Calculated properties

1. free-standing monolayer 1T-PtSe2 with one Pt vacancy and one adsorbed Pd atom: RPBE on r²SCAN+rVV10 geometries (remark: the same calculation in r2SCAN+rVV10 missed its lab check; a much deeper state that heals the lattice may be missing) binding energy (at its deepest site, against the free atom, positive if bound) 3.50 eV, energy relative to an adatom on the pristine sheet (at its deepest site) -1.78 eV
2. one K atom on free-standing monolayer 1H-NbS2 with one S vacancy in the upper face: r²SCAN+rVV10 on rev-vdW-DF2 geometries (remark: this method missed its lab check; noisy, as this method makes the sheet falsely magnetic; a site away from the opening is lower) binding energy (at its deepest site, against the free atom, positive if bound) 3.53 eV, energy relative to an adatom on the pristine sheet (at its deepest site) 0.12 eV
3. single Rh adatom on free-standing pristine monolayer 1H-MoS2 under 2% biaxial tensile strain: HSE06+rVV10 on r²SCAN+rVV10 geometries (remark: the same calculation in r2SCAN+rVV10 missed its lab check) binding energy (at its deepest site, against the free atom, positive if bound) 2.75 eV, energy relative to the free atom (at the transition state for passing through) -0.07 eV
4. one Sc atom on free-standing monolayer 1H-TaS2 with one Ta vacancy: RPBE on rev-vdW-DF2 geometries (remark: the same calculation in r2SCAN+rVV10 missed its lab check) binding energy (at its deepest site, against the free atom, positive if bound) 9.32 eV, energy relative to an adatom on the pristine sheet (at its deepest site) -3.65 eV
5. one Y atom on free-standing graphene with a divacancy whose 4 rim atoms are replaced by N and O in turn: RPBE on r²SCAN+rVV10 geometries (remark: the same calculation in r2SCAN+rVV10 missed its lab check) binding energy (at its deepest site, against the free atom, positive if bound) 5.40 eV, energy relative to the free atom (at the transition state for passing through) -3.37 eV, energy relative to an adatom on the pristine sheet (at its deepest site) -4.45 eV, energy relative to an adatom on the pristine sheet (at the transition state for passing through) -2.42 eV
6. lone Mo atom on a substrate-free pristine 1H-MoS2 single layer: r²SCAN+rVV10 (remark: this method missed its lab check; a lower state that displaces an atom of the sheet isn't counted) binding energy (at its deepest site, against the free atom, positive if bound) 1.66 eV, energy relative to bulk Mo (at its deepest site) 4.33 eV
7. one Al atom on free-standing pristine monolayer 1H-WSe2, at 6% biaxial tension: r²SCAN+rVV10 (remark: this method missed its lab check) binding energy (at its deepest site, against the free atom, positive if bound) 2.78 eV, energy relative to the free atom (at the transition state for passing through) -0.58 eV, energy relative to bulk Al (at its deepest site) 0.95 eV, energy relative to bulk Al (at the transition state for passing through) 3.15 eV
8. W adatom on porous free-standing graphene lacking one six-atom ring, the 6 dangling-bond edge atoms each capped by one H: rev-vdW-DF2 on r²SCAN+rVV10 geometries (remark: the same calculation in r2SCAN+rVV10 missed its lab check; a lower state that displaces an atom of the sheet isn't counted) binding energy (at its deepest site, against the free atom, positive if bound) 1.61 eV, energy relative to an adatom on the pristine sheet (at its deepest site) -0.94 eV
9. single Cu atom on freestanding monolayer 1H-WS2 with an O_S substitutional defect in the upper face: HSE06+rVV10 on r²SCAN+rVV10 geometries (remark: the same calculation in r2SCAN+rVV10 missed its lab check) binding energy (at its deepest site, against the free atom, positive if bound) 0.95 eV, energy relative to the free atom (at the transition state for passing through) 3.82 eV, energy relative to an adatom on the pristine sheet (at its deepest site) 0.01 eV, energy relative to an adatom on the pristine sheet (at the transition state for passing through) 4.78 eV
10. Sr/1H-MoS2 free-standing monolayer with two adjacent top-face S monovacancies (one Sr atom): RPBE on r²SCAN+rVV10 geometries (remark: the same calculation in r2SCAN+rVV10 missed its lab check) binding energy (at its deepest site, against the free atom, positive if bound) 3.24 eV, energy relative to the free atom (at the transition state for passing through) 4.86 eV, energy relative to an adatom on the pristine sheet (at its deepest site) -2.69 eV, energy relative to an adatom on the pristine sheet (at the transition state for passing through) 5.40 eV
11. 1T-TiS2 monolayer, free-standing, with adjacent upper-face and lower-face S vacancies at minimum separation and one K atom: rev-vdW-DF2 on r²SCAN+rVV10 geometries (remark: the same calculation in r2SCAN+rVV10 missed its lab check; the empty opening is metastable; a site away from the opening is lower) binding energy (at its deepest site, against the free atom, positive if bound) 2.80 eV, energy relative to an adatom on the pristine sheet (at its deepest site) 0.41 eV
12. Cu (Fm-3m), Al-F complex formed by replacing two Cu atoms with one Al and one F, supercell of 108 sites, pair distance 1.80 Å, ideal sites 2.53 Å apart, 4 shared host neighbours: PBEsol on rescaled r²SCAN geometries (remark: the same calculation in r2SCAN missed its lab check on indium's pairs in Cu and Ag) binding energy (positive if they attract) 0.445 eV